Computed values

According to revTPSS, an ultrathin sheet of Ga₂In₆Se₆TeS (remark: doubtful: it includes the strain energy of another functional's geometry) has an enthalpy of mixing from the two-dimensional end members In₃GaSe₃S and In₃GaSe₃Te of the same structure type of -0.969 meV per atom.